Computed values

rock-salt LaN (Fm-3m) by PET-OMat-S (machine-learned potential) → GH 65.03 GPa, Hill-averaged Young's modulus 164.8 GPa, elastic stiffness coefficient c11 201.1 GPa, elastic stiffness coefficient c12 76.67 GPa, elastic stiffness coefficient c44 66.99 GPa, Voigt-Reuss-Hill Poisson ratio ν_VRH 0.267
BiSbS3 (R3m, No. 160) by PBE+D3(BJ) → GH 24.83 GPa, Hill-averaged Young's modulus 61.20 GPa, elastic stiffness coefficient c11 97.92 GPa, elastic stiffness coefficient c12 27.49 GPa, elastic stiffness coefficient c13 21.18 GPa
ordered Ta0.5Nb0.5Bi (Imm2, No. 44) by DFT (LDA) (remark: doubtful) → GH 54.12 GPa, Hill-averaged Young's modulus 142.9 GPa, Voigt-Reuss-Hill Poisson ratio ν_VRH 0.320, isotropic aggregate VP 3.953 km s⁻¹, transverse elastic wave velocity in the polycrystal 2.034 km s⁻¹, θD from the mean sound velocity 242.2 K
TlNbS3 (Pnma, No. 62) by MACE-MPA-0 (machine-learned potential) (remark: doubtful: it relaxed to a cell whose proportions differ from the given one's by over 8%) → GH 13.89 GPa, Hill-averaged Young's modulus 35.85 GPa, Voigt-Reuss-Hill Poisson ratio ν_VRH 0.290, isotropic aggregate VP 2.940 km s⁻¹, transverse elastic wave velocity in the polycrystal 1.598 km s⁻¹, θD from the mean sound velocity 183.9 K
Cd3SbAs (Cmme, No. 67) by PET-MAD-S 1.6 (machine-learned potential) → GH 12.31 GPa, Hill-averaged Young's modulus 33.82 GPa
Ta3W4 (R3, No. 146) by EAM (force field) → GH 111.4 GPa, Hill-averaged Young's modulus 291.6 GPa, elastic stiffness coefficient c11 410.5 GPa, elastic stiffness coefficient c12 180.4 GPa, elastic stiffness coefficient c13 171.1 GPa, elastic stiffness coefficient c33 428.0 GPa
ReO3-type ScF3 by PET-MAD-S 1.6 (machine-learned potential) → GH 42.37 GPa, Hill-averaged Young's modulus 110.7 GPa, elastic stiffness coefficient c11 246.6 GPa, elastic stiffness coefficient c12 19.57 GPa, elastic stiffness coefficient c44 18.71 GPa, Voigt-Reuss-Hill Poisson ratio ν_VRH 0.306
Hf5SiN8 (F-43m, No. 216) by SevenNet-0+D3(BJ) (machine-learned potential) → GH 93.20 GPa, Hill-averaged Young's modulus 246.2 GPa, elastic stiffness coefficient c11 368.2 GPa, elastic stiffness coefficient c12 159.3 GPa, elastic stiffness coefficient c44 86.37 GPa, Voigt-Reuss-Hill Poisson ratio ν_VRH 0.321
ordered Ge0.75Si0.25 (P-4m2, No. 115) by MACE-MPA-0 (machine-learned potential) → GH 43.50 GPa, Hill-averaged Young's modulus 109.7 GPa, elastic stiffness coefficient c11 142.6 GPa, elastic stiffness coefficient c12 31.04 GPa, elastic stiffness coefficient c13 55.99 GPa, elastic stiffness coefficient c33 116.2 GPa
Cd6S2Se3Te (P31m, No. 157) by MACE-MPA-0 (machine-learned potential) → GH 14.03 GPa, Hill-averaged Young's modulus 37.83 GPa, elastic stiffness coefficient c11 60.66 GPa, elastic stiffness coefficient c12 34.64 GPa, elastic stiffness coefficient c13 27.91 GPa, elastic stiffness coefficient c33 72.51 GPa
Mg3Cu4O7 (R3m) by MACE-MPA-0 (machine-learned potential) → GH 24.11 GPa, Hill-averaged Young's modulus 67.82 GPa, elastic stiffness coefficient c11 179.7 GPa, elastic stiffness coefficient c12 106.7 GPa, elastic stiffness coefficient c13 84.87 GPa, elastic stiffness coefficient c33 179.1 GPa
Fe4Ni (Fmmm, No. 69) by MACE-MPA-0 (machine-learned potential) → GH 73.69 GPa, Hill-averaged Young's modulus 196.2 GPa
GaAl2P3 (P3m1, No. 156) by DFT (PBE) → GH 48.40 GPa, Hill-averaged Young's modulus 121.0 GPa, elastic stiffness coefficient c11 154.1 GPa, elastic stiffness coefficient c12 48.79 GPa, elastic stiffness coefficient c13 39.22 GPa
Ga3Al4P4As3 (R3m, No. 160) by MACE-MPA-0 (machine-learned potential) → GH 40.51 GPa, Hill-averaged Young's modulus 104.9 GPa, elastic stiffness coefficient c11 149.4 GPa, elastic stiffness coefficient c12 59.36 GPa, elastic stiffness coefficient c13 48.46 GPa, elastic stiffness coefficient c33 153.3 GPa
ordered Cd0.5Zn0.5SnO3 (R3, No. 146) by MACE-MPA-0+D3(BJ) (machine-learned potential) → GH 43.13 GPa, Hill-averaged Young's modulus 117.6 GPa, elastic stiffness coefficient c11 264.0 GPa, elastic stiffness coefficient c12 136.1 GPa, elastic stiffness coefficient c13 87.36 GPa, elastic stiffness coefficient c33 179.8 GPa
AgCuCr2Se4 (Cm, No. 8) by MACE-MPA-0 (machine-learned potential) → GH 23.38 GPa, Hill-averaged Young's modulus 62.87 GPa
HfWNb2O8 (Cmm2, No. 35) by PET-OMat-S (machine-learned potential) → GH 74.28 GPa, Hill-averaged Young's modulus 198.7 GPa
TaNbN2 (P3m1) by PET-OMAD-S (machine-learned potential) → GH 42.29 GPa, Hill-averaged Young's modulus 120.1 GPa, elastic stiffness coefficient c11 263.7 GPa, elastic stiffness coefficient c12 209.1 GPa, elastic stiffness coefficient c13 231.0 GPa, elastic stiffness coefficient c33 507.9 GPa
TiNbAl6 (P4/mmm, No. 123) by PET-OMat-S (machine-learned potential) → GH 86.71 GPa, Hill-averaged Young's modulus 206.5 GPa, elastic stiffness coefficient c11 198.8 GPa, elastic stiffness coefficient c12 82.82 GPa, elastic stiffness coefficient c13 51.99 GPa, elastic stiffness coefficient c33 230.4 GPa
VPt2Si3 (Pmc21, No. 26) by PET-OMat-S (machine-learned potential) → GH 79.45 GPa, Hill-averaged Young's modulus 206.0 GPa, Voigt-Reuss-Hill Poisson ratio ν_VRH 0.296, isotropic aggregate VP 5.240 km s⁻¹, transverse elastic wave velocity in the polycrystal 2.819 km s⁻¹, θD from the mean sound velocity 383.9 K
Ta3WSi8 (C2) by PET-OMat-S (machine-learned potential) (remark: doubtful) → GH 63.91 GPa, Hill-averaged Young's modulus 170.2 GPa, Voigt-Reuss-Hill Poisson ratio ν_VRH 0.332, isotropic aggregate VP 5.333 km s⁻¹, transverse elastic wave velocity in the polycrystal 2.676 km s⁻¹, θD from the mean sound velocity 364.3 K
MgO (F-43m), on the lattice of ZnO by PET-OMat-S (machine-learned potential) → GH 52.93 GPa, Hill-averaged Young's modulus 136.7 GPa, elastic stiffness coefficient c11 147.1 GPa, elastic stiffness coefficient c12 90.62 GPa, elastic stiffness coefficient c44 80.53 GPa, Voigt-Reuss-Hill Poisson ratio ν_VRH 0.292 [lab value: MgO (phase not stated): Poisson's ratio 0.18 (zero pressure); unstrained MgO (Fm-3m): Young's modulus 310 GPa (ceramic, 298 K); unstrained MgO (periclase, Fm-3m): shear modulus 130.3 GPa (298 K, isotropic average)]
ordered Al0.75In0.25N (I4/mmm, No. 139) by PET-OMAD-S (machine-learned potential) → GH 154.6 GPa, Hill-averaged Young's modulus 379.0 GPa, elastic stiffness coefficient c11 356.0 GPa, elastic stiffness coefficient c12 160.0 GPa, elastic stiffness coefficient c13 161.0 GPa, elastic stiffness coefficient c33 398.5 GPa
Ga2AlAs2Sb (P3m1, No. 156) by DFT (PBEsol) → GH 35.49 GPa, Hill-averaged Young's modulus 89.43 GPa, elastic stiffness coefficient c11 114.4 GPa, elastic stiffness coefficient c12 39.99 GPa, elastic stiffness coefficient c13 31.00 GPa, elastic stiffness coefficient c33 125.5 GPa